First-principles data

Compound; Symmetry; Theory; Result
Rb2MoCl2F4; C2/m; r2SCAN+U; "principal EFG component V_zz at the F site 7.55 ×10²¹ V/m²; (V_xx − V_yy)/V_zz at the F site 0.71"
La2Ni6GaSi; C2/m; r2SCAN; "principal EFG component V_zz at the La site -5.00 ×10²¹ V/m²; (V_xx − V_yy)/V_zz at the La site 0.61; magnitude of C_Q(La) 24.9 MHz; highest-frequency La NQR line 5.13 MHz; principal EFG component V_zz at the Ga site -9.03 ×10²¹ V/m²; (V_xx − V_yy)/V_zz at the Ga site 0.39"
AgZn4Ga; C2/c; r2SCAN; "principal EFG component V_zz at the Ag site 3.34 ×10²¹ V/m²; (V_xx − V_yy)/V_zz at the Ag site 0.42; principal EFG component V_zz at the Ga site 5.65 ×10²¹ V/m²; (V_xx − V_yy)/V_zz at the Ga site 0.03; magnitude of C_Q(Ga) 23.4 MHz; highest-frequency Ga NQR line 11.7 MHz"
PdGa4; P-421c; r2SCAN; "principal EFG component V_zz at the Pd site -1.77 ×10²¹ V/m²; (V_xx − V_yy)/V_zz at the Pd site 0.00; magnitude of C_Q(Pd) 28.2 MHz; highest-frequency Pd NQR line 8.46 MHz; principal EFG component V_zz at the Ga site -5.42 ×10²¹ V/m²; (V_xx − V_yy)/V_zz at the Ga site 0.70"
CaBeB14; Imma; r2SCAN; "principal EFG component V_zz at the Ca site 3.67 ×10²¹ V/m²; (V_xx − V_yy)/V_zz at the Ca site 0.42; magnitude of C_Q(Ca) 3.62 MHz; highest-frequency Ca NQR line 0.762 MHz; principal EFG component V_zz at the Be site 0.67 ×10²¹ V/m²; (V_xx − V_yy)/V_zz at the Be site 0.84"
BaU2O7; I41/amd; r2SCAN; "principal EFG component V_zz at the Ba site 1.61 ×10²¹ V/m²; (V_xx − V_yy)/V_zz at the Ba site 0.00; magnitude of C_Q(Ba) 9.18 MHz; highest-frequency Ba NQR line 4.59 MHz; principal EFG component V_zz at the U site -85.8 ×10²¹ V/m²; (V_xx − V_yy)/V_zz at the U site 0.16"
CuSb2; P-3m1; r2SCAN+rVV10; "principal EFG component V_zz at the Cu site 0.78 ×10²¹ V/m²; (V_xx − V_yy)/V_zz at the Cu site 0.00; magnitude of C_Q(Cu) 4.14 MHz; highest-frequency Cu NQR line 2.07 MHz; principal EFG component V_zz at the Sb site 11.6 ×10²¹ V/m²; (V_xx − V_yy)/V_zz at the Sb site 0.00"
In5Sn2; C2/m; r2SCAN; "principal EFG component V_zz at the Sn site 8.19 ×10²¹ V/m²; (V_xx − V_yy)/V_zz at the Sn site 0.09"
Zr3Ag; Pm-3n; r2SCAN; "principal EFG component V_zz at the Zr site 12.1 ×10²¹ V/m²; (V_xx − V_yy)/V_zz at the Zr site 0.00; magnitude of C_Q(Zr) 51.4 MHz; highest-frequency Zr NQR line 15.4 MHz; principal EFG component V_zz at the Ag site 0.00 ×10²¹ V/m²"
Sr5AlI5; C2/m; r2SCAN+rVV10; "principal EFG component V_zz at the Al site 0.99 ×10²¹ V/m²; (V_xx − V_yy)/V_zz at the Al site 0.19; magnitude of C_Q(Al) 3.51 MHz; highest-frequency Al NQR line 1.05 MHz"
Sr2BeHfS5; Cmc21; r2SCAN; "principal EFG component V_zz at the Be site -0.33 ×10²¹ V/m²; (V_xx − V_yy)/V_zz at the Be site 0.92; magnitude of C_Q(Be) 0.424 MHz; highest-frequency Be NQR line 0.239 MHz; principal EFG component V_zz at the Hf site -19.1 ×10²¹ V/m²; (V_xx − V_yy)/V_zz at the Hf site 0.25"
Cs2KZrCl6; Fm-3m; r2SCAN+rVV10; "principal EFG component V_zz at the Cs site -1.40 ×10²¹ V/m²; (V_xx − V_yy)/V_zz at the Cs site 0.00; magnitude of C_Q(Cs) 0.116 MHz; highest-frequency Cs NQR line 0.025 MHz; principal EFG component V_zz at the K site 0.132 ×10²¹ V/m²; (V_xx − V_yy)/V_zz at the K site 0.00"